Calculated properties

With r2SCAN, we obtain for shear displacement by [0001] across the (10-10) plane in hexagonal gallium(III) phosphide (GaP) in P6₃mc, #186 (between atomic planes 2.22 Å apart) a slip vector length of 6.338 Å. With rev-vdW-DF2, we obtain for AlBr₂I(a) → AlBr₂(a) + I(a) on Al₃Sc(111)-Al/Sc (remark: the saddle has no imaginary mode on a rigid slab) a Al-I distance in the transition state (breaking bond) of 2.97 Å, a net Bader charge on the adsorbate in the transition state of -0.92 e and a zero-point correction to the forward barrier of -0.01 eV. With rev-vdW-DF2//r2SCAN+rVV10, we obtain for the reaction OH(surface) + HCl(g) → Cl(surface) + H2O(g) on surface-hydroxylated hexagonal La₂O₃(0001) with a rearranged, OH-bearing structure, after replacement of 0.8 × 10¹⁴ OH/cm² with Cl (1.20 nm² cell) (remark: not checked against measurements) a mean reaction energy (from zero up to this coverage) of -1.31 eV. Calculations on the gas-phase DEA reaction NbOBr + e⁻ → NbBr + O⁻ with CCSD(T)//ωB97X-D3(BJ) (remark: not checked against measurements; some of this molecule's thresholds have a large triples correction) yield a thermochemical threshold energy at 0 K of 6.29 eV. With r2SCAN+rVV10//rev-vdW-DF2, we obtain for the reaction Ir(Cp)* → Ir(cyclo[CCHCHCHCH])* + H* on Si-terminated IrSi(011) (axes b < a < c) (remark: the same calculation in rev-vdW-DF2 missed its lab check) an activation barrier from the adsorbed reactant of 1.74 eV. With r2SCAN, we obtain for interstitial H next to interstitial O in alpha-Al2O3 in R-3c (charge +1, C1 symmetry, local vibrational mode: the highest of 4, mainly a stretch of O-H) (remark: rough, as the stretch pulls hard on its neighbours) an isotope shift of the harmonic wavenumber (D in place of the defect's H) of -577.9 cm-1, a harmonic H/D wavenumber ratio (D in place of the defect's H) of 1.355 and an isotope shift of the harmonic wavenumber (¹⁸O in place of ¹⁶O at an O 1.05 Å from the defect's H) of -8.8 cm-1. Calculations on the reaction Si-Si + H2O → Si-OH + H-Si of one molecule with one Si-Si bond in glassy SiO_x at x = 1.5 (Si₄₄O₆₆ structural model) (mean over 2 typical bonds) with PBE0-D3(BJ) on r2SCAN+rVV10 geometries (remark: barely checked against measurements; the glass is a bond-switching model; probably about 0.2 eV too low, to judge by coupled cluster on molecules; many such bonds gave no path) yield a transition-state energy (relative to the free gas and the empty glass) of 2.13 eV and an activation barrier (from the molecule's lowest state beside the bond) of 2.58 eV. With r2SCAN, we obtain for Pd migration by the interstitial mechanism in TiSi2 in Fddd (axes a < b < c) a Bader charge of Pd (in the lowest state) of -2.10 e, a magnetic moment of Pd (in the lowest state) of 0.0 μB, a relaxation volume (in the lowest state) of 26.1 Å³, a shortest Pd-Si distance (in the lowest state) of 2.21 Å and a shortest Pd-Ti distance (in the lowest state) of 2.64 Å. With DD-r2SCAN, we obtain for a F–F defect pair (F_{O}–F_{O}) in magnesia (MgO) (in its lowest form at each charge) (remark: the pair may not be bound; not checked against measurements) a lowest principal value of the elastic dipole (positive if it expands the crystal) (charge +2, Fermi level at the valence band top) of 5.2 eV, a middle principal value of the elastic dipole (positive if it expands the crystal) (charge +2, Fermi level at the valence band top) of 5.7 eV and a highest principal value of the elastic dipole (positive if it expands the crystal) (charge +2, Fermi level at the valence band top) of 6.1 eV. With CCSD(T)//ωB97X-D3(BJ), we obtain for the gas-phase dissociative electron attachment e⁻ + In(NMe2) → In⁻ + NMe2 (remark: not checked against measurements; an atom's spin-orbit lowering may be too small) a thermochemical threshold energy at 0 K of 2.23 eV. With B2GP-PLYP-D3(BJ)//ωB97X-D3(BJ), we obtain for the gas-phase dissociation SOF4 → SOF3 + F (remark: not checked against measurements) a bond dissociation energy at 0 K of 3.57 eV. With rev-vdW-DF2, we obtain for gaseous GaC9H19O2, the monomer of Ga2(C5H9O2)2(Et)4 (C5H9O2 has SMILES [O-]CC1CCCO1) (from the crystal with space group P21/c, 4 formula units per primitive cell, hypothetical packing copied from the Al analogue) a dipole moment of 4.43 D. With r2SCAN+rVV10//rev-vdW-DF2, we obtain for the reaction H2* → 2 H* on Ru(10-15) precovered with 11.8 O per nm² (1.35 nm² cell) (remark: not checked against measurements; the search may have missed a lower arrangement of the layer) a reaction energy (each species adsorbed separately) of 0.20 eV. Calculations on electron-impact ion-pair formation from gas-phase CoOCl giving CoCl⁺ and O⁻ with CCSD(T)//ωB97X-D3(BJ) (remark: not checked against measurements; some of this molecule's thresholds have a large triples correction) yield a thermochemical threshold energy at 0 K of 11.73 eV. With HISS + transition-state theory with a kT/h prefactor, we obtain for O vacancy in the vicinity of the a-Al₂O₃/a-HfO₂ interface (5.5 Å into the amorphous HfO2 from interface 1, total charge +1, reaction: H in the O vacancy → the vacancy + H on a nearby anion) (remark: one path at one site in one model; not checked against measurements) a log10 of the zero-point-corrected forward rate per second (at 125 °C) of -28.5, a log10 of the zero-point-corrected forward rate per second (at 400 °C) of -11.4, a log10 of the zero-point-corrected reverse rate per second (at 125 °C) of 0.3 and a log10 of the zero-point-corrected reverse rate per second (at 400 °C) of 5.7. With LC-ωPBE-D3(BJ)/SMD//B3LYP-D4, we obtain for the aqueous reaction Si(NH2)2(NHSiH3)2 + H3PO4 → NH3 + Si(NH2)(NHSiH3)2(OP(O)(OH)2) (undissociated molecules at 1 mol/L in pure water, no explicit solvent) (remark: checked against only a few measurements) a Gibbs energy of reaction at 25 °C of -75.9 kJ/mol.